Computed values

According to PBE0-D3(BJ)//ωB97X-D3(BJ), the gas-phase electron-impact dissociative ionization MnOF + e⁻ → O⁺ + MnF + 2e⁻ (remark: not checked against measurements) has a thermochemical threshold at 0 K of 17.78 eV.
At the PBEsol (partly with r2SCAN force constants) + T-matrix and Boltzmann transport level, Y on the C site in 4H-silicon carbide (yttrium shifted off the quasicubic carbon position in the 4H phase, net charge +2, 1 unpaired electron, scattering by free carriers omitted, mean over crystal directions) (remark: the same calculation in r2SCAN missed its lab check on dopants that give free carriers; the defect's scattering is probably a little low; leaves out scattering by the defect's spin or reorientation; from a small supercell, whose images affect the defect strongly) shows a defect concentration at which κ_latt(300 K) is 10% below its defect-free value of 1.1e+18 cm^-3 and a defect concentration at which κ_latt(300 K) is 50% below its defect-free value of 1.7e+19 cm^-3.
At the B3LYP-D4/C-PCM level, the intermediate in the aqueous cleavage of the Si-H bond of Si(GeH3)3-H (a cluster model of SiGe) by HF2⁻ (3 further explicit waters, etchant at 1 mol/L, associative path; at this point: adduct) shows a silicon–hydrogen separation along the bond to the leaving group of 1.490 Å, a length of the new Si-F bond of 1.867 Å and a ∠(new ligand–central atom–leaving group) of 87 degrees.
According to r2SCAN + one-dimensional multiphonon theory with HSE06 coupling, Se on N's site in beta-Si3N4 (space group P63/m) (on the N site with 3 Si neighbours at a mean 1.74 Å, net spin 0 μB at charge -1 and 1 μB at charge -2, in a metastable form at charge -1) (remark: it has rearranged away from the named sites; one charge is never the lowest (negative U); from an extrapolated curve; such values missed their lab check badly, and real capture can be far faster) has a direct MPE electron capture cross section at 300 K (initial charge -1) of 2.2e-17 cm².
According to r2SCAN+rVV10 on r2SCAN geometries, an extra Cu atom in amorphous SiOₓ with x = 1.5 (q = 0, cell-to-cell mean) (remark: not checked against measurements; the glass is a bond-switching model) has an Em for migration 10 Å away from the lowest-energy site of 1.11 eV.
According to hybrid DFT (HSE06), Cu on Zr's site in monoclinic ZrO2 (space group P21/c) (charge +2, spin 3/2, about C1 symmetry) (remark: a lower, rearranged state exists; the ground state is unsure) has a total spin population on the Cu atoms of 0.01 electrons, a total spin population on the O atoms of 3.10 electrons and a total spin population on the Zr atoms of -0.10 electrons.
According to PBEsol on HSE06 geometries, Nb on Si's site in diamond cubic Si (space group Fd-3m) (charge 0, spin 1/2, about D2d symmetry, nucleus: Nb with 4 Si at 2.51 to 2.52 Å, part of the defect and with the most spin) has a spin-up minus spin-down electron count in the atom's Voronoi cell of 0.667 electrons.
At the LDA on r2SCAN geometries level, the intrinsic stacking fault on (111) in gallium arsenide (space group F-43m) (n-type, carrier concentration 10×10²⁰ cm⁻³) (remark: not checked against measurements) shows a fault energy per unit area of 39.7 mJ/m².
At the r2SCAN+rVV10 level, the ligand transfer O* + BF3 → O-BF2* + F*, which hands F to a top In atom (originally bonded to 5 O) on clean bixbyite In2O3(111) (surface unit cell of 1.78 nm²) shows a zero-point correction to the activation barrier from the adsorbed state of -0.02 eV, a ΔZPE of the transition state relative to the separated reactants of 0.02 eV and a ΔZPE of adsorption before reaction of 0.04 eV.
According to harmonic transition-state theory on RPBE//rev-vdW-DF2, HfCl4* → HfCl3* + Cl* on Hf/N-terminated HfN(100) (remark: the program warned about an electronic state) has a 200 °C forward rate constant, log10(k/s⁻¹) of 0.8, a 300 °C forward rate constant, log10(k/s⁻¹) of 3.0, a 400 °C forward rate constant, log10(k/s⁻¹) of 4.5, a log10 of the reverse reaction rate per site in s⁻¹ at unit coverages and 300 °C of 6.6 and a log10 of the reaction probability per gas-surface collision at 300 °C of 0.0.
According to ωB97M-V//PBE0-D3(BJ), the gas-phase reaction Ag(NEtMe) → AgH + MeN=CHMe (remark: not checked against measurements) has a reaction enthalpy change, ΔH_rxn (298 K) of 16.3 kJ/mol, a ΔG_rxn at 298 K and 1 bar of -26 kJ/mol, a ΔG_rxn at 500 K and 1 bar of -55 kJ/mol and a ΔG_rxn at 700 K and 1 bar of -84 kJ/mol.
According to ωB97M-V//ωB97X-D3(BJ), the gas-phase dissociation W(OMe)4 → W(OMe)3 + OCH3 (remark: not checked against measurements) has a 0 K bond dissociation energy of 4.06 eV.
According to r2SCAN+rVV10, the etch step *MoCl4 + *Cl → MoCl5(g) (the Mo is an adatom, and takes Cl from the terrace) on Cl-covered Mo(110) (5.4 Cl atoms per nm² on the terrace) (surface unit cell of 1.12 nm²) (remark: not checked against measurements; the open-shell product is less sure) has a reaction energy to the separated products of 6.40 eV, a reaction energy of the product desorption step of 6.12 eV and an E_des (from the most stable adsorbed form found) of 6.55 eV.
At the rev-vdW-DF2 level, the reaction PF2* → PF* + F* on Ni-terminated δ-Ni2Si(100) (axes b < a < c) (remark: this method missed its lab check) shows an activation barrier relative to the adsorbed reactant of 0.91 eV.
According to hybrid DFT (HSE06), a pair made of Sn on the Hf site and an O vacancy in monoclinic hafnium oxide (space group P21/c) (O sublattice position coordinated by 3 Hf atoms, mean separation 2.08 Å, total spin magnetization 0 μB (charge state +2), 1 μB (charge state +1), metastable state of the +1 defect) (remark: one charge is never the lowest (negative U)) has a (+2/+1) double donor level above the valence band of 3.42 eV and a (+2/+1) double donor level below the conduction band of 2.30 eV.
According to DFT (r2SCAN), the (41-51) twin boundary in WC-type TaN (remark: a lower structure may exist) has a radius of the largest sphere that contains no nucleus of 2.16 Å.
According to r2SCAN on r2SCAN+rVV10 geometries, a surface Co atom (bonded to 6 Si, and to S of the adsorbate; level with the adsorbate-free surface's top heavy atom) beside reacted SF6 (split into F3S (on Co) and 3 × F (on Si)) on (111)-oriented CoSi2 with a bare surface ending in the atomic planes Si, Co, Si (coverage 0.91 × 10¹⁴ cm⁻²) (remark: other products may be lower) has a ground-state q_Bader(Co) of -0.70 e and a Co Bader charge (core-hole state, incl. hole charge) of -0.53 e.
According to r2SCAN+rVV10 with PBEsol's Born charges and ε∞, SrTiO3 in its perovskite form ((110) film clamped to the lattice of SrVO3, space group Imm2, pseudocubic axes a ≤ b, single domain at 0 K and fixed strain) (remark: this method missed its lab check; a very soft mode makes the permittivity uncertain normal to the film; functionals disagree over twofold along one direction; functionals disagree on whether it's polar; the cell is polar, so this may be a frozen ferroelectric's response; omits the quantum motion that keeps real SrTiO3 non-polar) has a mean static dielectric constant ε0 of 610, a static out-of-plane permittivity of 1250, a static κ along the a axis of 850, a static dielectric tensor component εbb of 860 and a static εr along c of 115.
At the HSE06 on r2SCAN geometries level, an In atom (bonded to 6 O at 2.12 to 2.50 Å) in amorphous In-Ga-Zn oxide (In:Ga:Zn = 1:1:2) (defect-free, quenched sample 4) (remark: such values missed their lab check, which had only other elements; a learned potential made the glass) shows a C_Q(¹¹⁵In) of 150 MHz.
According to LAK on r2SCAN geometries, a Ga atom (neighbours O at 1.79, 1.87 and 1.87 Å; nearest metal Zn at 2.76 Å; 1.72 Å from the defect) with the most spin in its sphere at an O vacancy (charge +1; the missing O was bonded to 2 Ga and 1 Zn; nearest metals Ga at 1.7 Å, Zn at 1.9 Å, In at 2.8 Å, Ga at 2.8 Å and In at 3.4 Å) in InGaZnO4 in the amorphous state (remark: not checked against measurements; a learned potential made the glass; the isotropic part lacks core polarization; this form is never the stable one in HSE06) has an isotropic hyperfine coupling a_iso of gallium-69 of 1493 MHz, a ⁶⁹Ga hyperfine tensor principal component with the smallest absolute value of 1416 MHz, a ⁶⁹Ga HFC tensor principal value of intermediate magnitude of 1417 MHz and a ⁶⁹Ga hyperfine coupling Azz (largest-magnitude principal value) of 1646 MHz.
At the HSE06 on r2SCAN geometries level, an O atom (bonded to 3 In and 1 Ga at 1.85 to 2.30 Å) in amorphous In-Ga oxide (In:Ga = 3:1) (defect-free, quenched sample 4) (remark: such values missed their lab check; a learned potential made the glass) shows a ¹⁷O quadrupole coupling C_Q (eQV_zz/h) of 2.49 MHz.
According to DFT (r2SCAN), an In atom (with a share of the trapped electrons; neighbours O at 2.11, 2.18 and 2.29 Å; nearest metal Zn at 2.67 Å; 4.36 Å from the defect) at interstitial H (charge -1; as a hydroxyl; nearest metals Ga at 2.3 Å, In at 2.7 Å, In at 2.7 Å, Zn at 3.1 Å and In at 3.2 Å) in a-In–Ga–Zn–O with cation ratio In:Ga:Zn = 3:1:2 (remark: not checked against measurements; a learned potential made the glass; metals trap two of the electrons, and in HSE06 such forms are almost never as stable as charge +1; includes a lasting rearrangement of the glass; without the cell's charged background, about 0.2 eV higher per unit of positive charge; with the core hole its sign may differ) has an initial-state In 1s binding energy relative to the average for indium in the defect-free film of 0.24 eV and an initial-state indium 1s core-electron binding energy minus that of the same atom without the defect of 0.19 eV.
At the optB88-vdW//rev-vdW-DF2 level, an adlayer of Cp on Ni(111) (1.32 nm² cell) (remark: not checked against measurements) shows an E_form per adsorbate (mean, 0.8 nm⁻², reference states CH4(g), H2(g)) of 4.22 eV, an E_form per adsorbate (mean, 1.5 nm⁻², reference states CH4(g), H2(g)) of 4.29 eV, an E_form per adsorbate (mean, 2.3 nm⁻², reference states CH4(g), H2(g)) of 4.34 eV and an E_form per adsorbate (mean, 3.0 nm⁻², reference states CH4(g), H2(g)) of 4.46 eV.
At the DFT (r2SCAN) level, vacancy-mediated Ru diffusion in niobium nitride (space group P-6m2) (substitutional on the Nb site, paired with V_Nb) (remark: not checked against measurements; activation energies built on it missed their lab check) shows a barrier to migration parallel to the (001) plane of 3.02 eV, an upper bound on the 3D migration barrier of 4.04 eV and a highest saddle-point energy for solute jumps, relative to the most stable solute–vacancy pair of 2.95 eV.